[r²SCAN] Al3Ni12V in #123: average Bader charge of V = 1.17 e, average Bader charge of Ni = -0.61 e, average Bader charge of Al = 2.04 e
[r²SCAN] HfMg4Pd15 in #123: bulk resistivity times mean free path along the axis where the product is largest = 16.6 ×10⁻¹⁶ Ω m²
[r²SCAN] Sr2Cu2ZnO2S2 in I4/mmm: energy offset between the first and second valence bands = 1.22 eV
[r²SCAN] Sr2MgPt3Ga4 in P-4m2: Pt 5d PDOS per atom integrated over occupied states = 9.1, mean energy of the filled platinum 5d states measured from the Fermi level = -3.41 eV, Ga 4s PDOS per atom integrated over occupied states = 1.4, mean energy of the filled gallium 4s states measured from the Fermi level = -6.49 eV, Ga 4p PDOS per atom integrated over occupied states = 2.4, mean energy of the filled gallium 4p states measured from the Fermi level = -2.83 eV